La(SeH)2Cl in P21/m by r²SCAN -> avg. Bader charge (La) 1.98 e, avg. Bader charge (H) -0.08 e, avg. Bader charge (Se) -0.54 e, avg. Bader charge (Cl) -0.76 e
La2Ni3ZnGe4 (lanthanum nickel zinc germanide) in P-4m2 by r²SCAN -> avg. Bader charge (La) 1.53 e, avg. Bader charge (Ni) -0.43 e, avg. Bader charge (Zn) 0.08 e, avg. Bader charge (Ge) -0.46 e
Ag2HgGeS4 in Pc by r²SCAN -> avg. Bader charge (Ag) 0.45 e, avg. Bader charge (Hg) 0.61 e, avg. Bader charge (Ge) 1.42 e, avg. Bader charge (S) -0.74 e
Tl2InNpBr8 (thallium indium neptunium bromide) in P2/m by r2SCAN+U -> avg. Bader charge (Tl) 0.72 e, avg. Bader charge (In) 1.52 e, avg. Bader charge (Np) 2.02 e, avg. Bader charge (Br) -0.62 e
zinc-blende indium bismuthide by r2SCAN+rVV10 -> avg. Bader charge (In) 0.42 e, avg. Bader charge (Bi) -0.42 e
Mg2Ag9Ga in P4/mmm by r²SCAN -> avg. Bader charge (Mg) 1.57 e, avg. Bader charge (Ag) -0.38 e, avg. Bader charge (Ga) 0.24 e
La-Mg-Bi compound La6Mg23Bi in Fm-3m by r²SCAN -> avg. Bader charge (La) 1.05 e, avg. Bader charge (Mg) -0.20 e, avg. Bader charge (Bi) -1.63 e
Ta-V-Cr compound Ta3VCr8 in P3m1 by r²SCAN -> avg. Bader charge (Ta) 0.71 e, avg. Bader charge (V) 0.88 e, avg. Bader charge (Cr) -0.37 e
LiV3O3F7 in P1 by r2SCAN+U -> avg. Bader charge (Li) 0.92 e, avg. Bader charge (V) 2.29 e, avg. Bader charge (O) -0.92 e, avg. Bader charge (F) -0.72 e
Sc2CrInC in P4/mmm by r²SCAN -> avg. Bader charge (Sc) 1.56 e, avg. Bader charge (Cr) 0.56 e, avg. Bader charge (In) -1.54 e, avg. Bader charge (C) -2.15 e
PbVO2(SeO3)F in Pbca by r²SCAN -> avg. Bader charge (Pb) 1.59 e, avg. Bader charge (V) 2.30 e, avg. Bader charge (Se) 2.11 e, avg. Bader charge (O) -1.05 e, avg. Bader charge (F) -0.77 e
Fe4RhPd in F-43m by r²SCAN -> avg. Bader charge (Fe) 0.23 e, avg. Bader charge (Rh) -0.47 e, avg. Bader charge (Pd) -0.46 e
WMoCo2P4 (tungsten molybdenum cobalt phosphide) in P-6m2 by r²SCAN -> avg. Bader charge (W) 0.99 e, avg. Bader charge (Mo) 0.86 e, avg. Bader charge (Co) 0.20 e, avg. Bader charge (P) -0.57 e
Ni2RhZn2 in C2/m by r²SCAN -> avg. Bader charge (Ni) -0.07 e, avg. Bader charge (Rh) -0.52 e, avg. Bader charge (Zn) 0.33 e
V2W3Mo2 in C2/m by r²SCAN -> avg. Bader charge (V) 0.75 e, avg. Bader charge (W) -0.40 e, avg. Bader charge (Mo) -0.15 e
La2Mg16Ag in R3m by r²SCAN -> avg. Bader charge (La) 1.16 e, avg. Bader charge (Ag) -2.06 e
Sm2PdGa12 in P4/nbm by r²SCAN -> avg. Bader charge (Sm) 1.48 e, avg. Bader charge (Pd) -0.97 e, avg. Bader charge (Ga) -0.17 e
Ti-Ni-Zn compound TiNi4Zn3 in Pmma by r²SCAN -> avg. Bader charge (Ti) 1.40 e, avg. Bader charge (Ni) -0.46 e, avg. Bader charge (Zn) 0.15 e
La6Al2Ge in P-62m by r²SCAN -> avg. Bader charge (La) 0.88 e, avg. Bader charge (Al) -1.65 e, avg. Bader charge (Ge) -1.98 e
Sr-Mg-Pt-Zn compound SrMgPtZn2 in Imm2 by r²SCAN -> avg. Bader charge (Sr) 1.39 e, avg. Bader charge (Mg) 1.46 e, avg. Bader charge (Pt) -1.86 e, avg. Bader charge (Zn) -0.49 e
La8Bi5Sb (lanthanum bismuth antimonide) in I-4 by r2SCAN+rVV10 -> avg. Bader charge (La) 1.28 e, avg. Bader charge (Bi) -1.69 e, avg. Bader charge (Sb) -1.80 e
BiSbO3 in R-3 by r2SCAN+rVV10 -> avg. Bader charge (Bi) 1.91 e, avg. Bader charge (Sb) 1.91 e, avg. Bader charge (O) -1.28 e
Ir-Pd-Al compound IrPdAl2 in Fm-3m by r²SCAN -> avg. Bader charge (Ir) -2.91 e, avg. Bader charge (Pd) -1.33 e, avg. Bader charge (Al) 2.12 e
BaYbAgS3 in C2/m by r²SCAN -> avg. Bader charge (Ag) 0.44 e, avg. Bader charge (Ba) 1.47 e, avg. Bader charge (Yb) 1.83 e, avg. Bader charge (S) -1.25 e